Calculated properties

o-ZrO₂ (Pca2_1) anion-doped with Se on 1.56% of the anion sublattice, stress-free, Zr32O63Se cell, uniform polarization reversal with the polar and spacer layers swapping roles / r2SCAN (remark: the same calculation in r2SCAN+rVV10 missed its lab check; real films switch at far lower fields) / Ec,int from the path's maximum slope, forward direction: 9.1 MV/cm / intrinsic coercive field for backward switching, from the steepest slope of the energy path: 6.3 MV/cm